First-principles data

[RPBE] hexagonal ScNb in P6̄m2, #187, 1/1 superlattice: electronic DOS in a window of about ±0.4 eV centered on the Fermi energy = 1.238 states/eV per atom
[DFT (PBEsol)] hexagonal Ti₂Sn in P6₃/mmc, #194: electronic DOS in a window of about ±0.4 eV centered on the Fermi energy = 0.899 states/eV per atom
[DFT (PBEsol)] SnGeSi6 in P3m1, 3 + 3 superlattice: electronic DOS in a window of about ±0.4 eV centered on the Fermi energy = 0.118 states/eV per atom
[r2SCAN meta-GGA] monoclinic NiPdGe₂ in P2₁/m, #11, 1/1 superlattice: electronic DOS in a window of about ±0.4 eV centered on the Fermi energy = 0.317 states/eV per atom